Simulation summary

crystal  case  functional  remark  Bader charge of the Hf atom [e]  total ligand charge by Bader partitioning [e]  Hf atom outward displacement [angstrom]  smallest bond length linking the hafnium atom to the surface [angstrom]  number of surface bonds retained by the Hf atom
clean a-HfO2  top Hf atom (originally bonded to 5 O) carrying 4 CH3COO (the surface has 4 H on its O atoms), A = 1.19 nm² per surface cell  r2SCAN+rVV10  a state may be metastable; crowded by its periodic images; one patch of a glass that a learned potential made  2.74  -2.98  1.89  1.95  2